First-principles data

DFT-PBEsol gives the (100) surface plane of NbAsP in #12 (thickness t = 16.1 Å) (remark: doubtful: it includes the strain energy of another functional's geometry) a surface energy of 1.70 J/m2.